Ir₅La in P6/mmm, hexagonal
functional: DFT-r2SCAN
ratio of the second-greatest to the greatest of the three principal plasma energies: 0.72
share of sunlight that a flat surface absorbs: 29 %
transmittance of daylight through a film 10 nm thick: 19 %
plasmonic quality −ε1/ε2 at 633 nm: 0.63
reflectance at 633 nm: 68 %
contrast of the reflectance between polarisations at 633 nm: 19 points

AuCu3-type Tl₃Y
functional: DFT-r2SCAN
shear modulus: 18 GPa
Young's modulus: 50 GPa

MoZn3 in Pm-3m
functional: DFT-r2SCAN
root-mean-square Fermi velocity: 6.18 10⁵ m/s
plasma frequency along a: 4.01 eV
plasma frequency along b: 4.01 eV
plasma frequency along c: 4.01 eV

Mg₇N₆Si in Ibam, orthorhombic
functional: Boltzmann equation in r2SCAN
share of the lattice thermal conductivity that is tunnelling between modes at 300 K by the Boltzmann equation in r2SCAN: 10.67 %
ratio of the best direction's lattice thermal conductivity to the worst's at 300 K by the Boltzmann equation in r2SCAN: 1.22
lattice thermal conductivity in its worst direction at 300 K by the Boltzmann equation in r2SCAN: 7.33 W/(m K)
mean width of the phonons, as a share of their frequency, at 300 K by the Boltzmann equation in r2SCAN: 1.89 %
mean lattice thermal conductivity in r2SCAN at 300 K: 8.35 W/(m K)

Hf4N3 in C2/m
functional: DFT-r2SCAN
formation energy: -1.69 eV/atom

Ir₈Ta in I4/mmm, tetragonal, (110) surface plane
functional: DFT-r2SCAN
work function: 5.24 eV

HfMo₅Ta₆ in Immm, orthorhombic
functional: linear response in r2SCAN
electron-phonon coupling λ: 0.48

InSb₂Se₄ in R3̄m, rhombohedral
functional: r2SCAN+rVV10
shear modulus: 10 GPa
Young's modulus: 28 GPa

InLaO in P4/nmm, tetragonal
functional: rev-vdW-DF2
density: 6.34 g/cm³
energy above competing phases: 34 meV/atom
states at Fermi level: 0.54 per eV per atom

As₂Pd₄Y in P4₂/mnm, tetragonal
functional: DFT-r2SCAN
resistivity at 300 K of a square wire 8 nm wide in r2SCAN, with any correction for spin-orbit coupling: 38.6 μΩ cm
Drude lifetime of the electrons at 300 K in r2SCAN, with any correction for spin-orbit coupling: 6.9 fs
phonon-limited resistivity at 77 K by Ziman's formula in r2SCAN, with any correction for spin-orbit coupling: 10.18 μΩ cm
plasma energy in r2SCAN, with any correction for spin-orbit coupling: 3.73 eV
rise of the phonon-limited resistivity with temperature at 300 K in r2SCAN, with any correction for spin-orbit coupling: 0.347 % per K
ratio of the highest to the lowest resistivity by direction in r2SCAN, with any correction for spin-orbit coupling: 2.39

AgGaSe₃Zn in Cm, monoclinic, (100) surface plane
functional: r2SCAN+rVV10
remark: may be polar
surface energy: 0.62 J/m2

α-cesium perrhenate in I4₁/amd, tetragonal
functional: DFT-r2SCAN
net magnetic moment: 0.00 μB/atom